DFT results

Crystal & System & Method & Height above the sheet's mid-plane [Å] & Bader charge of Pd [e] & Hirshfeld moment of Pd [μB] & Net spin moment [μB] & Shortest Pd-S distance [Å] & Shortest Pd-Ta distance [Å] \\
\hline
one palladium atom on an unsupported 1H-phase TaS2 monolayer with one sulfur vacancy on the upper side & saddle-point geometry for through-sheet diffusion & rev-vdW-DF2 & 0.16 & -0.15 & 0.00 & 0 & 2.30 & 2.68 \\